| Crystal | System | Functional | Remark | Initial-state E_B(defective) − E_B(pristine) for As 3d, averaged over 4 atoms 2.4 Å from the defect center [eV] |
|---|---|---|---|---|
| zincblende gallium arsenide | iridium on the gallium site, net charge +2 e | r²SCAN | such values missed their lab check; one k-point can split like atoms by about 0.3 eV | 0.92 |